First-principles data

amorphous SiO2 (low density), one Cl2 molecule / r²SCAN on r²SCAN+rVV10 geometries (remark: not checked against measurements; the glass is a bond-switching model) / median percolation barrier for permeation through 5 glass cells, each measured from the free gas 0.26 eV / median percolation barrier for diffusion through 5 glass cells, each measured from its deepest site 0.46 eV